{"compound": "hexagonal Co₃Hf₂Ge", "space_group": "P6₃/mmc", "method": "SevenNet-0 (machine-learned potential)", "bulk modulus B [GPa]": 189}
{"compound": "hexagonal PbTiScN", "space_group": "P6̄m2", "method": "PBEsol", "bulk modulus B [GPa]": 124}
{"compound": "tetragonal Al₃Y₆O₂", "space_group": "I4/mmm", "method": "PBEsol", "bulk modulus B [GPa]": 71}
{"compound": "Na2TiF6", "space_group": "P-31m", "method": "PET-MAD-S 1.6 (machine-learned potential)", "bulk modulus B [GPa]": 50}
{"compound": "monoclinic MgCa₅", "space_group": "C2/m", "method": "PBEsol", "bulk modulus B [GPa]": 19}
{"compound": "tetragonal Bi₂ZnNi₉", "space_group": "P4/mmm", "method": "r2SCAN", "bulk modulus B [GPa]": 165}
{"compound": "rhombohedral GaAuSr₂", "space_group": "R3m", "method": "PET-OMat-S (machine-learned potential)", "bulk modulus B [GPa]": 14}
{"compound": "rhombohedral Hg₂PdMg₄", "space_group": "R3̄m", "system": "same cell size and shape as Mg₄PdZn₂", "method": "r2SCAN", "bulk modulus B [GPa]": 92}
{"compound": "LiTaF6", "space_group": "P42/mcm", "method": "HSE06", "bulk modulus B [GPa]": 30}
{"compound": "FeSi-type ZrSb", "method": "PET-OMat-S (machine-learned potential)", "bulk modulus B [GPa]": 101}
{"compound": "triclinic Zr₃GeP", "space_group": "P1̄", "method": "PET-OMAD-S (machine-learned potential)", "bulk modulus B [GPa]": 115}
{"compound": "trigonal CMn₂", "space_group": "P3̄m1", "method": "PBEsol", "bulk modulus B [GPa]": 196}